Simulation summary

bare Pd(111), surface Pd atom (bonded to 9 Pd, and to O of the adsorbate; 0.1 Å above the adsorbate-free surface's top heavy atom) beside intact adsorbed EtOH, coverage 0.95 per nm²
functional: r2SCAN on r2SCAN+rVV10 geometries
Bader charge of Pd (ground state): 0.10 e
Bader charge of Pd (with the core hole, counting its charge): 0.26 e